Computed values

an independent-particle absorption spectrum (r2SCAN, shifted to G0W0's gap) predicts that NaAgS (P4/nmm) (gap: G0W0, wavelength: 589, thickness: 500) has a real refractive index (589 nm) of 2.51 and an optical birefringence at 589 nm of 0.179.

a learned potential, which relaxed it where DFT didn't predicts that AgMgO2 (P63/mmc) has a volume after relaxation with a machine-learning potential only of 12.16 A^3/atom, a formation energy after relaxation with a machine-learned potential only of -1.309 eV/atom and a MLIP E_hull (MLIP-relaxed structure) of 288 meV per atom.

PBE, averaged at 300 K gives KYS2 (R-3m) an avg. m_h* of 0.901 m₀.

DFT (r2SCAN) gives TaNbN2F2 (Pmm2) a density of 7.18 g/cm³, an energy relative to competing phases of 183 meV per atom, a cohesive energy per atom of 6.28 eV/atom and a N(E_F) of 0.39 per eV per atom.

r2SCAN+rVV10 gives ScBrCl4 (C2/c) a formation energy from the elements of -1.68 eV/atom.

DFT (r2SCAN) gives ZnBe4S5 (Cm) a formation energy from the elements of -1.16 eV/atom.

DFT (r2SCAN) gives Na2Au (Pnma) a hyperbolic bandwidth of 0.00 eV, a chroma in the L*a*b* color space of 29, a L* colour parameter of 85, an a* value of -4, a b* of 29 and a lowest plasma energy ħω_p over all polarisations of 3.80 eV.

r2SCAN+rVV10 predicts that PbF4 (R-3c) has a shear modulus G of 10.2 GPa and a Young's modulus of 26.7 GPa.

r2SCAN+rVV10 gives CsRbBr5Cl (Pmc21) (no spin) a V/N of 34.7 A^3/atom.

r2SCAN+rVV10 gives Rb2GeAs2 (Ibam) a V/N of 32.9 A^3/atom.

DFT (r2SCAN) predicts that silver tantalate (AgTaO3) (R-3c) has a calculated minimum direct band gap of 2.41 eV.

DFT-PBE gives Sr3Al2Si4 (P-3m1) a net spin moment of 0.00 μB per atom.

DFT (r2SCAN) predicts that Sr3Al2Si2 (Immm) has a bulk resistivity at room temperature of 56.4 μΩ cm.

DD-RSH-CAM with spin-orbit coupling gives sodium stannite (Na2SnO2) (C2/c) a calculated band-gap energy of 3.57 eV.

hybrid DFT (HSE06) predicts that NaLaO(OH)2 (Fmmm) (remark: without LO-TO splitting) has a highest optical phonon frequency at Γ of 3909 cm^-1.

PET-OMat, quasi-harmonic to first order (on a structure that the potential relaxed and DFT didn't) predicts that Cr3Ti2CN4 (R-3m) has a mean linear thermal expansivity at 300 K calculated with a machine-learned force field (MLFF) of 3.6 ×10⁻⁶ K⁻¹, an average coefficient of linear thermal expansion between 300 and 1000 K from a machine-learned interatomic potential of 5.0 ×10⁻⁶ K⁻¹, a Grüneisen γ (300 K, ML potential) of 0.63, an α_a(300 K) from a machine-learned interatomic potential of 7.1 ×10⁻⁶ K⁻¹, a coefficient of thermal expansion in the b direction at 300 K calculated with a machine learning interatomic potential of 7.1 ×10⁻⁶ K⁻¹ and a thermal expansion coefficient along the c axis at 300 K from a machine-learned potential of -3.3 ×10⁻⁶ K⁻¹.